With rev-vdW-DF2, we obtain for GeSiC2 in P-6m2 (+1% uniaxial strain along [11-20], other dimensions held) a strain energy of 2.092 meV atom⁻¹ and a longitudinal stress in uniaxial tension (+) or compression (−) of 4.577 GPa.
Calculations on Na2BeGeSe3S in P1, no. 1 ((001)-plane biaxial strain: +0.75%) with DFT-PBEsol yield a strain energy of 0.571 meV atom⁻¹ and a mean biaxial stress (tension positive) of 0.525 GPa.
With DFT-r2SCAN, we obtain for ScAl3N4 in Pm, no. 6 ((100)-plane biaxial strain: +1%) a strain energy of 2.304 meV atom⁻¹ and a mean biaxial stress (tension positive) of 3.354 GPa.
With DFT-HSE06, we obtain for HgZn3S3Te in R3m, no. 160 (ε = +1.6% along [1-100], all other strain components zero) a strain energy of 1.810 meV atom⁻¹ and a longitudinal stress in uniaxial tension (+) or compression (−) of 1.525 GPa.
Calculations on Mg2Cd4S3Se3 in P3m1 (+1% biaxial strain in the (0001) plane) with PET-MAD-S 1.6 (machine-learned potential) yield a strain energy of 1.415 meV atom⁻¹ and a mean biaxial stress (tension positive) of 0.854 GPa.
With GFN1-xTB (tight binding), we obtain for 1T-PtS2 ((10-10)-plane biaxial strain: -1.5%) a strain energy of -62.29 meV atom⁻¹ and a mean biaxial stress (tension positive) of 2.737 GPa.
Calculations on wurtzite BP ((11-20) in-plane biaxial strain of +2.25%, no out-of-plane cell relaxation) with DFT (LDA) yield a strain energy of 16.23 meV atom⁻¹ and a mean biaxial stress (tension positive) of 9.844 GPa.
Calculations on WPt2 in Immm (-2.25% uniaxial strain along [100]) with SCAN+rVV10 (remark: doubtful) yield a strain energy of 11.99 meV atom⁻¹.
Calculations on CdN6 in C2, no. 5 (ε = +2.4% along [100], all other strain components zero) with DFT (LDA) yield a strain energy of 1.386 meV atom⁻¹ and a longitudinal stress in uniaxial tension (+) or compression (−) of 1.397 GPa.
With PET-MAD-S 1.6 (machine-learned potential), we obtain for LaLuCu2O2Se2 in P4mm, no. 99 (-2.4% uniaxial deformation along [100]) a strain energy of 4.041 meV atom⁻¹ and a longitudinal stress in uniaxial tension (+) or compression (−) of -3.243 GPa.
With DFT-r2SCAN, we obtain for Y2CN2O2 in P-3m1 (+6.75% shear strain between [11-20] and [1-100]) a strain energy of 9.722 meV atom⁻¹ and a τ of 3.289 GPa.
With PBEsol+D3, we obtain for BiSeO in I4/mmm, no. 139 (-1% uniaxial deformation along [001]) a strain energy of 0.649 meV atom⁻¹ and a longitudinal stress in uniaxial tension (+) or compression (−) of -1.021 GPa.